Computed values

hydroxylated cubic bixbyite Y<sub>2</sub>O<sub>3</sub>(111) (3.1 bridging OH/nm²), Hf atom (in Cl3Hf; bonded to 3 Cl, and to 3 O of the surface) of reacted HfCl4 (split into Cl3Hf (on O and Y) and Cl (on Y)), surface concentration Γ = 0.52 nm⁻² / r2SCAN+rVV10 (remark: other products may be lower) / Hf-Cl bond length (min): 2.48 Å / distance from Hf to its farthest bonded Cl neighbor: 2.54 Å / shortest Hf–O bond length to the surface: 2.03 Å / maximum Hf–O bond distance to the substrate: 2.12 Å / perpendicular height above the outermost heavy atom of the adsorbate-free substrate: 0.6 Å